At the rev-vdW-DF2//r2SCAN+rVV10 level, the reaction O-Sb(OEt)2* + H2O + H2O → O-Sb(OH)(OEt)* + EtOH + H2O (co-reactant's ligand exchange; following O-H* + Sb(OEt)3 → O-Sb(OEt)2* + EtOH; the grafted Sb is bonded to one O of the surface) on OH-terminated α-cristobalite SiO₂(101), 4.9 single SiOH/nm² (1.63 nm² cell) (remark: not checked against measurements) shows an energy of co-adsorbing both molecules ahead of reaction (negative when bound) of -1.28 eV, an energy of reaction between isolated reactants and isolated products of 0.24 eV, an energy of the separated products relative to the separated reactants, at the best site found of 0.12 eV, a reaction energy ΔE, separated reactants → adsorbed products (before desorption) of -0.59 eV and an E(both gaseous products desorbed) − E(both adsorbed) of 0.84 eV.
According to HSE06-D3(BJ)//r2SCAN+rVV10, the etch step (*N)2(*NH)SiF + HF(g) + NH3(g) → (*N)2SiF2···*NH2 + NH3(g) (HF adding across the Si-N back bond (to *NH), with NH3 as the proton's relay) on a-Si₃N₄ slab carrying 4.3 F and 4.3 NH per nm² of surface (at the Si that starts bonded to F at 1.59, N at 1.69, N at 1.80 and N at 1.84 Å, 1.16 nm² cell) (remark: not checked against measurements; one patch of a glass that a learned potential made; one site of one small amorphous model; the surface is metastable, as it has a lower form) has a simultaneous adsorption energy of both reactant molecules (below zero when bound) of -1.38 eV.
At the ωB97M-V//r2SCAN+rVV10 with a CCSD(T) cluster correction level, the etch step (*Ge)3GeF + H2O(g) + H2O(g) → (*Ge)3Ge(OH) + HF(g) + H2O(g) (H2O replacing F, with a second H2O as the proton's relay) on Ge(111) with one F on each top Ge atom (1.25 nm² cell) (remark: not checked against measurements) shows a joint adsorption energy of both molecules prior to reaction, with negative values for bound states of -0.94 eV, an E_rxn, isolated reactants to isolated products of 0.06 eV, a reaction energy before product desorption, relative to the separated reactants of -1.02 eV and an E_des,total (both gaseous products) of 1.09 eV.